First-principles data

Compound; Symmetry; System; Functional; Remark; Result
La4Si4I3; C2/m, no. 12; crystal structure from r²SCAN, cell edges b, c, a in order of increasing length; HSE06 + Boltzmann transport with a constant relaxation time; "the same calculation in r2SCAN missed its lab check on Hall coefficients for a constant mean free path; without dispersion, so weakly bound layers or chains may lie too far apart; may not be converged; so anisotropic that a polycrystal's value can lie far from the mean; numerically unsure, as it hardly conducts in one direction"; directionally averaged low-field Hall coefficient R_0 at T = 295 K -4.62 ×10⁻¹⁰ m³/C
SrAu2Si2; I4/mmm, no. 139; at the r2SCAN equilibrium geometry; r²SCAN + spin-orbit coupling + Boltzmann transport with a constant relaxation time; the same calculation in r2SCAN missed its lab check on Hall coefficients for a constant mean free path; "ordinary low-field Hall coefficient R_H for B ∥ a at 295 K (negative for electrons) 0.750 ×10⁻¹⁰ m³/C; normal Hall coefficient at 295 K in a weak magnetic field parallel to c (negative for n-type conduction) -0.797 ×10⁻¹⁰ m³/C; directionally averaged low-field Hall coefficient R_0 at T = 295 K 0.235 ×10⁻¹⁰ m³/C"
SrAs3; C2/m; r2SCAN structure, axes c < b < a; r²SCAN + spin-orbit coupling + Boltzmann transport with a constant mean free path; "the same calculation in r2SCAN missed its lab check; without dispersion, so weakly bound layers or chains may lie too far apart; its Fermi surface is small, so slight doping could change this greatly; the mean Hall coefficient's sign depends on the scattering that is assumed; so anisotropic that a polycrystal's value can lie far from the mean"; directionally averaged low-field Hall coefficient R_0 at T = 295 K -11.1 ×10⁻¹⁰ m³/C
SrPdSn3; I4mm, no. 107; at the r2SCAN equilibrium geometry; r²SCAN + spin-orbit coupling + Boltzmann transport with a constant relaxation time; "the same calculation in r2SCAN missed its lab check on Hall coefficients for a constant mean free path; a component's sign depends on the scattering that is assumed"; "ordinary low-field Hall coefficient R_H for B ∥ a at 295 K (negative for electrons) 3.08 ×10⁻¹⁰ m³/C; normal Hall coefficient at 295 K in a weak magnetic field parallel to c (negative for n-type conduction) 4.97 ×10⁻¹⁰ m³/C; directionally averaged low-field Hall coefficient R_0 at T = 295 K 3.71 ×10⁻¹⁰ m³/C"
strontium (Sr); Im-3m, no. 229; -; RPBE + Boltzmann transport with electron-phonon scattering; the same calculation in r2SCAN missed its lab check on Hall coefficients for a constant mean free path; "low-field ordinary Hall constant at 295 K (positive if hole-like) 28.6 ×10⁻¹⁰ m³/C; Hall mobility limited by electron-phonon scattering at T = 295 K 110 cm2/V·s"
MoNiP; P-62m, no. 189; at the r2SCAN equilibrium geometry; r²SCAN + spin-orbit coupling + Boltzmann transport with a constant relaxation time; the same calculation in r2SCAN missed its lab check on Hall coefficients for a constant mean free path; "ordinary low-field Hall coefficient R_H for B ∥ a at 295 K (negative for electrons) -10.3 ×10⁻¹⁰ m³/C; normal Hall coefficient at 295 K in a weak magnetic field parallel to c (negative for n-type conduction) -10.3 ×10⁻¹⁰ m³/C; directionally averaged low-field Hall coefficient R_0 at T = 295 K -10.3 ×10⁻¹⁰ m³/C"
TaNiB; Cmcm, no. 63; r²SCAN geometry, c < a < b setting; r²SCAN + Boltzmann transport with a constant mean free path; "this method missed its lab check; a component's sign depends on the scattering that is assumed; the bands' parts of the mean Hall coefficient nearly cancel, so unequal scattering could change even its sign; so anisotropic that a polycrystal's value can lie far from the mean"; "ordinary low-field Hall coefficient R_H for B ∥ a at 295 K (negative for electrons) 1.72 ×10⁻¹⁰ m³/C; low-field Hall coefficient R_0 for H ∥ b at T = 295 K 3.80 ×10⁻¹⁰ m³/C; normal Hall coefficient at 295 K in a weak magnetic field parallel to c (negative for n-type conduction) -1.60 ×10⁻¹⁰ m³/C; directionally averaged low-field Hall coefficient R_0 at T = 295 K 1.30 ×10⁻¹⁰ m³/C"
Ti2Rh; I4/mmm, no. 139; at the r2SCAN equilibrium geometry; HSE06 + Boltzmann transport with a constant mean free path; the same calculation in r2SCAN missed its lab check; "ordinary low-field Hall coefficient R_H for B ∥ a at 295 K (negative for electrons) -1.08 ×10⁻¹⁰ m³/C; normal Hall coefficient at 295 K in a weak magnetic field parallel to c (negative for n-type conduction) 4.45 ×10⁻¹⁰ m³/C; directionally averaged low-field Hall coefficient R_0 at T = 295 K 0.766 ×10⁻¹⁰ m³/C"
Lu3SnC; Pm-3m, no. 221; at the r2SCAN equilibrium geometry; LAK + Boltzmann transport with a constant mean free path; the same calculation in r2SCAN missed its lab check; low-field ordinary Hall constant at 295 K (positive if hole-like) -6.58 ×10⁻¹⁰ m³/C
B2 RuAl; Pm-3m; -; RPBE + Boltzmann transport with electron-phonon scattering; the same calculation in r2SCAN missed its lab check on Hall coefficients for a constant mean free path; "low-field ordinary Hall constant at 295 K (positive if hole-like) 1.40 ×10⁻¹⁰ m³/C; Hall mobility limited by electron-phonon scattering at T = 295 K 19 cm2/V·s"
Na3AgIn2; Fd-3m, no. 227; at the r2SCAN equilibrium geometry; HSE06 + Boltzmann transport with a constant relaxation time; "the same calculation in r2SCAN missed its lab check on Hall coefficients for a constant mean free path; may not be converged"; low-field ordinary Hall constant at 295 K (positive if hole-like) 19.9 ×10⁻¹⁰ m³/C
SrPdSi; P213, no. 198; at the r2SCAN equilibrium geometry; PBEsol + Boltzmann transport with a constant mean free path; the same calculation in r2SCAN missed its lab check; low-field ordinary Hall constant at 295 K (positive if hole-like) 11.4 ×10⁻¹⁰ m³/C